Computed values

When the intermediate of the AlCl2(H2O)-OAl(OH)2(H2O) + H3PO4 reaction (Al2O3 cluster model, Al–O cleavage, in water) (3 further explicit waters, etchant at 1 mol/L, a path on which the metal first binds the new group; at this point: with the bond whole and a new group other than water on the metal) is calculated with B3LYP-D4/C-PCM, the Al–O distance to the leaving group is 1.907 angstrom. We ran ωB97X-D3(BJ) on the reactant complex of the gas-phase ligand exchange Ru(acac)2(CO)2 + AlCl3 → Ru(acac)Cl(CO)2 + Al(acac)Cl2 (singlet; acac: acetylacetonate) and found that its r_Al–O (bond formed during the reaction) is 1.87 angstrom and its Mayer bond order (MBO) of the Al–O bond created during the reaction is 0.63.